Formula & System & Functional & Remark & Average ICOHP of the intact Al–Al back bonds before surface modification, for a lifted surface Al that binds 5 added F [eV] & Mean ICOHP of unbroken backbonds to Al after surface modification (lifted surface Al bound to 5 of the added F atoms) [eV] \\
\hline
F-adsorbed Al(110) (θ = 6.7 F/nm², initially adsorbate-free surface) & A = 0.90 nm² per surface cell & r2SCAN+rVV10 & a rebuilt layer, which a real surface needn't reach; from a provisional projection & -2.68 & -0.38 \\